Computed values

Calculations on an H atom (neighbours Zn at 1.68 Å (which has 3 O), In at 2.05 Å (5 O); nearest O at 2.76 and 2.81 Å) at an O vacancy holding one H (charge +1; as H on metal; the missing O was bonded to 2 In, 1 Ga and 1 Zn; nearest metals In at 2.0 Å, Zn at 2.1 Å, In at 2.4 Å, Ga at 3.0 Å and Ga at 3.3 Å) in non-crystalline In–Ga–Zn oxide with [In]:[Ga]:[Zn] = 1:3:2 with LAK on r2SCAN geometries (remark: such values missed their lab check, which had only other elements; a learned potential made the glass) yield a C_Q(²H) of 0.047 MHz and an EFG asymmetry parameter η of 0.57. With LAK on r2SCAN geometries, we obtain for an H atom (of a hydroxyl; nearest O at 0.988 and 1.68 Å; its O has Zn at 1.94 Å (which has 5 O), In at 2.19 Å (4 O), Ga at 2.32 Å (5 O)) at interstitial H (charge -1; as a hydroxyl; nearest metals Zn at 2.4 Å, Zn at 2.4 Å, Ga at 2.6 Å, In at 2.7 Å and Ga at 3.0 Å) in non-crystalline In–Ga–Zn oxide with [In]:[Ga]:[Zn] = 1:3:6 (remark: such values missed their lab check, which had only other elements; a learned potential made the glass; metals trap two of the electrons, and in HSE06 such forms are almost never as stable as charge +1; includes a lasting rearrangement of the glass) a C_Q(²H) of 0.213 MHz and an EFG asymmetry parameter η of 0.05. Calculations on an H atom (of a hydroxyl; nearest O at 0.994 and 1.74 Å; its O has Ga at 1.92 Å (which has 4 O), Ga at 2.17 Å (5 O), In at 2.37 Å (6 O)) at interstitial H (charge +1; as a hydroxyl; nearest metals Ga at 2.2 Å, Ga at 2.5 Å, In at 2.7 Å, In at 2.8 Å and Ga at 2.8 Å) in amorphous ternary oxide containing indium and gallium in a mole ratio of 2 to 1 with DFT (r2SCAN) (remark: such values missed their lab check, which had only other elements; a learned potential made the glass) yield a C_Q(²H) of 0.209 MHz and an EFG asymmetry parameter η of 0.10. Calculations on an H atom (of a hydroxyl; nearest O at 0.984 and 1.85 Å; its O has Ga at 1.89 Å (which has 4 O), Ga at 1.97 Å (5 O)) at interstitial H (charge +1; as a hydroxyl; nearest metals Ga at 2.3 Å, Ga at 2.4 Å, In at 2.8 Å, Ga at 2.9 Å and In at 3.0 Å) in non-crystalline In–Ga–Zn oxide with [In]:[Ga]:[Zn] = 1:2:1 with HSE06 on r2SCAN geometries (remark: such values missed their lab check, which had only other elements; a learned potential made the glass; includes a lasting rearrangement of the glass) yield a C_Q(²H) of 0.238 MHz and an EFG asymmetry parameter η of 0.16.